DFT results

PET-OMat-S (machine-learned potential) gives the point defect $\mathrm{Bi_{Sn}}$ in tetragonal MoRh$_6$Sn (space group P4/mmm) (1 in 4) a substitution energy of 1.26 eV.
MS-B86bl predicts that the point defect $\mathrm{Ta_{Mo}}$ in monoclinic strontium molybdate(VI) (space group P2$_1$/c) (1 in 4) (remark: doubtful: it includes the strain energy of another functional's geometry) has a substitution energy of 0.24 eV.
rSCAN gives La substituting for Sr in cubic SrTiO3 (space group Pm-3m) (1 in 8) (remark: doubtful: it includes the strain energy of another functional's geometry) a substitution energy of -1.13 eV.
DFT-PBEsol gives the point defect $\mathrm{Au_{Rh}}$ in cubic Nb$_6$MnRh (space group Pm$\bar{3}$) (1 in 4) a substitution energy of 0.54 eV.
DFT (r2SCAN) predicts that Ag substituting for Zn in defect chalcopyrite ZnGa2Se4 (space group I-4) (1 in 5) has a substitution energy of 2.15 eV.
DFT (LDA) gives the point defect $\mathrm{Zn_{Mo}}$ in WC-type molybdenum monocarbide (1 in 18) (remark: doubtful: it includes the strain energy of another functional's geometry) a substitution energy of 4.39 eV.
BEEF-vdW gives the point defect $\mathrm{Bi_{Pt}}$ (site 1 of 2) in trigonal TiPt$_4$Se$_{10}$ (space group P$\bar{3}$m1) (1 in 12) (remark: doubtful: it includes the strain energy of another functional's geometry) a substitution energy of 1.02 eV.
DFT (r2SCAN) predicts that Zr substituting for Ta in L12 TaRh3 (space group Pm-3m) (1 in 8) has a substitution energy of -0.55 eV.
rVV10 gives the point defect $\mathrm{As_{S}}$ (site 2 of 7) in monoclinic Hf$_2$Nb$_2$S$_7$Te (space group Cm) (1 in 14) a substitution energy of 1.75 eV.
hybrid DFT (HSE06) gives the point defect $\mathrm{Ce_{Ti}}$ in ramsdellite-type titanium(IV) oxide (1 in 8) a substitution energy of 0.00 eV.
DFT (r2SCAN) predicts that rubidium substituting for potassium in FrKCl2 (space group R-3m) (sublattice concentration 1/7) has a substitution energy of -0.01 eV.
mBEEF gives the point defect $\mathrm{Ge_{Ga}}$ in tetragonal Cu$_2$MnGaSe$_4$ (space group I$\bar{4}$2m) (1 in 4) (remark: doubtful: it includes the strain energy of another functional's geometry) a substitution energy of 0.73 eV.
DFT-PBEsol predicts that the point defect $\mathrm{Sb_{Co}}$ in CaF2-type cobalt disilicide (1 in 8) has a substitution energy of 4.25 eV.
r2SCAN+D3(BJ)-ATM gives the point defect $\mathrm{Sn_{P}}$ in tetragonal BSi$_2$P (space group I$\bar{4}$2d) (1 in 16) (remark: doubtful) a substitution energy of 3.04 eV.
BEEF-vdW predicts that the point defect $\mathrm{Nb_{Sc}}$ in monoclinic ScZr$_4$In (space group C2/m) (1 in 6) (remark: doubtful: it includes the strain energy of another functional's geometry) has a substitution energy of 0.56 eV.
DFT-PBEsol gives Sn substituting for Mg in Mg3La4 (space group Cmmm) (1 in 12) a substitution energy of -1.70 eV.
DFT-PBEsol predicts that the point defect $\mathrm{Zn_{In}}$ in tetragonal Pd$_9$In$_2$Sb (space group P4/mmm) (1 in 8) has a substitution energy of 0.74 eV.
r2SCAN+SOC gives the point defect $\mathrm{Ge_{Sn}}$ (site 4 of 4) in monoclinic Ag$_9$Cu$_3$Sn$_4$ (space group Pm) (1 in 8) (remark: doubtful: it includes the strain energy of another functional's geometry) a substitution energy of 0.42 eV.
r2SCAN+SOC gives Sr substituting for Mg in MgW2O6 (space group Pmn21) (1 in 4) (remark: doubtful: it includes the strain energy of another functional's geometry) a substitution energy of -1.30 eV.
BEEF-vdW gives the point defect $\mathrm{In_{Sn}}$ in hexagonal SrCaNi$_4$Sn$_2$ (space group P$\bar{6}$m2) (1 in 8) (remark: doubtful: it includes the strain energy of another functional's geometry) a substitution energy of 0.60 eV.
DFT (r2SCAN) predicts that Pt substituting for Sn in rutile SnO2 (space group P42/mnm) (1 in 8) has a substitution energy of 3.97 eV.
r2SCAN+rVV10 gives the point defect $\mathrm{Ti_{Hf}}$ in tetragonal BaHfN$_2$ (space group P4/nmm) (1 in 8) a substitution energy of 0.29 eV.
PET-OMat-S (machine-learned potential) gives the point defect $\mathrm{Be_{Al}}$ in orthorhombic Ga$_3$AlBAs$_5$ (space group Imm2) (1 in 5) a substitution energy of 0.41 eV.
DFT-PBEsol predicts that the point defect $\mathrm{Y_{Ba}}$ in rhombohedral BaCu (space group R$\bar{3}$m) (1 in 14) has a substitution energy of 0.21 eV.